Calculations on a (1 0 1) slab of La4O4S3 (Amm2, no. 38) with r2SCAN+rVV10 yield a surface formation energy of 0.91 J m-2.
Calculations on a (20-25) slab of Al3FeHo2 (R-3m, no. 166) with r2SCAN+rVV10 yield a surface formation energy of 1.71 J m-2.
Calculations on the (103) surface of La2O2Te (I4/mmm) with r2SCAN+rVV10 yield a surface formation energy of 0.84 J m-2.
Calculations on a (1 1 2) slab of MoSiZr (Pnma, no. 62) with DFT (r2SCAN) yield a surface formation energy of 2.38 J m-2.